Calculated properties

| crystal | case | method | remark | result |
|---|---|---|---|---|
| isolated neutral Cr–La diatomic system | lowest-energy state found, zero impact parameter, as a function of c.m. collision energy | scalar-relativistic PBE0 | not checked against measurements | distance of closest approach at 1000 eV 0.615 Å; distance of closest approach at 3000 eV 0.4418 Å |
| substitutional Na on the Cu site in amorphous Cu50Ta50 | unweighted average over sites | PBEsol on r²SCAN geometries | not checked against measurements; a learned potential made the glass; only 2 sites gave a value; sites were chosen for an easy hop of the host's atom | binding energy with an adjacent copper vacancy, positive when binding is favorable 0.40 eV |